DFT results

PET-OMAD-S (machine-learned potential) gives the (1 1 0) facet of BiScSe (P4/nmm) (10.8 Å film) a specific surface energy of 0.45 J/m².
LDA gives the (1 0 0) facet of NiNbSi (P4/nmm) (8.8 Å film) (remark: doubtful: it includes the strain energy of another functional's geometry) a specific surface energy of 3.09 J/m².
PBEsol gives the (1 0 0) facet of PdSeI₂ (P1̄) (12.3 Å film) a specific surface energy of 0.33 J/m².
r²SCAN+D3(BJ)-ATM predicts that the (11-20) surface of K2AlF6 (P-3m1) (11.2 Å film) has a specific surface energy of 0.47 J/m².